First-principles data

Compound  Space group  Method  Average DOS within approximately ±0.2 eV of the Fermi level [states/eV per atom]
InAuNi  P6_3/mmc  RPBE  0.605